formation of SiH₂CH₃* and H* from SiH₃CH₃* on the Co/Si-terminated CoSi(100) slab with CH₃ preadsorbed at a surface density of 6.8 nm⁻², A = 1.17 nm² | rev-vdW-DF2 (remark: the layer rearranges into a higher form than its reference, and a lower one may exist) | r(Si···H) of the scissile bond in the transition structure 2.41 Å | TS imaginary mode frequency with a frozen slab (absolute value) 499 cm-1 | net Bader charge of the adsorbate at the transition state -0.16 e | zero-point energy contribution to the forward activation barrier -0.09 eV
surface reaction SiH₂I₂* → SiHI₂* + H* on silicon-terminated Mo₃Si(110) precovered with 3.0 CO/nm², A = 1.35 nm² | rev-vdW-DF2 | r(Si···H) of the scissile bond in the transition structure 2.18 Å | TS imaginary mode frequency with a frozen slab (absolute value) 560 cm-1 | net Bader charge of the adsorbate at the transition state -0.49 e | zero-point energy contribution to the forward activation barrier -0.06 eV
cleavage of adsorbed SiH₄ to adsorbed SiH₃ plus adsorbed H on Ni/Si-terminated NiSi(111) precovered to 1.9 dmap per nm², 1.54 nm² cell, dmap: 1-dimethylamino-2-propoxide | rev-vdW-DF2 (remark: the layer has a lower arrangement that the search missed) | r(Si···H) of the scissile bond in the transition structure 1.58 Å | TS imaginary mode frequency with a frozen slab (absolute value) 44 cm-1 | net Bader charge of the adsorbate at the transition state -0.06 e | zero-point energy contribution to the forward activation barrier 0.04 eV
dissociation of adsorbed SiH₃Cl into adsorbed SiH₂Cl and H on the Si-terminated C54-TiSi₂(111) surface precovered with 4.4 CH₃CH(CH₃)O/nm², A = 1.36 nm² | rev-vdW-DF2 (remark: the layer has a lower arrangement that the search missed; the surface itself rearranges; counts from the reactant's rearranged layer; the top may be too high, as its layer is in a higher form than the reactant's; the search may have missed a lower arrangement of the layer) | r(Si···H) of the scissile bond in the transition structure 2.05 Å | TS imaginary mode frequency with a frozen slab (absolute value) 399 cm-1 | net Bader charge of the adsorbate at the transition state -0.87 e | zero-point energy contribution to the forward activation barrier -0.08 eV
the reaction SiH3Cl* → SiH2Cl* + H* on Si-terminated PtSi(011) (axes b < a < c) precovered with 5.1 F per nm², 1.58 nm² cell | rev-vdW-DF2 | r(Si···H) of the scissile bond in the transition structure 1.82 Å | TS imaginary mode frequency with a frozen slab (absolute value) 113 cm-1 | net Bader charge of the adsorbate at the transition state 0.28 e | zero-point energy contribution to the forward activation barrier -0.03 eV
elementary step Si₂H₆* → SiH₃SiH₂* + H* on the Si termination of tetragonal MoSi₂(112) at 16.9 nm⁻² F precoverage, A = 1.24 nm² | rev-vdW-DF2 (remark: the layer has a lower arrangement that the search missed; the surface itself rearranges; the layer rearranges into a higher form than its reference, and a lower one may exist; may include a further rebuilding of the surface) | r(Si···H) of the scissile bond in the transition structure 1.95 Å | TS imaginary mode frequency with a frozen slab (absolute value) 746 cm-1 | net Bader charge of the adsorbate at the transition state -0.03 e | zero-point energy contribution to the forward activation barrier -0.04 eV
formation of SiH₃SiH₂SiH₂* and HI* from Si₃H₈* and I* on the silicon-terminated HfSi(210) surface (indexed with b < c < a) | rev-vdW-DF2 | r(Si···H) of the scissile bond in the transition structure 2.17 Å | d_TS(H-I), forming bond 1.80 Å | TS imaginary mode frequency with a frozen slab (absolute value) 357 cm-1 | net Bader charge of the adsorbate at the transition state -1.25 e | zero-point energy contribution to the forward activation barrier -0.10 eV
reaction SiH2Cl2* → SiHCl2* + H* on Si-terminated MnP-type RhSi(011) (axes b < a < c) precovered with 4.4 CH2CHCH2 per nm², A = 1.58 nm² | rev-vdW-DF2 (remark: the layer rearranges into a higher form than its reference, and a lower one may exist; DFT didn't follow the whole path) | r(Si···H) of the scissile bond in the transition structure 1.54 Å | TS imaginary mode frequency with a frozen slab (absolute value) 36 cm-1 | net Bader charge of the adsorbate at the transition state -0.07 e | zero-point energy contribution to the forward activation barrier -0.03 eV
H elimination from adsorbed SiH₂Cl₂ to adsorbed SiHCl₂ on Si-terminated IrSi(011) (lattice axes b < a < c) carrying 19.1 Ir/nm², A = 1.57 nm² | rev-vdW-DF2 (remark: the saddle is mainly another motion than the bond's breaking) | r(Si···H) of the scissile bond in the transition structure 1.54 Å | TS imaginary mode frequency with a frozen slab (absolute value) 32 cm-1 | net Bader charge of the adsorbate at the transition state 0.09 e | zero-point energy contribution to the forward activation barrier -0.03 eV
H transfer to the surface (SiH₃CH₃* → SiH₂CH₃* + H*) on the Si-terminated TaSi₂(101̄2) slab with a preadsorbed Cl layer of 9.2 atoms nm⁻², A = 1.53 nm² | rev-vdW-DF2 (remark: the layer has a lower arrangement that the search missed; the surface itself rearranges; the layer rearranges into a higher form than its reference, and a lower one may exist; may include a further rebuilding of the surface; the layer is metastable) | r(Si···H) of the scissile bond in the transition structure 1.97 Å | TS imaginary mode frequency with a frozen slab (absolute value) 125 cm-1 | net Bader charge of the adsorbate at the transition state -0.19 e | zero-point energy contribution to the forward activation barrier -0.01 eV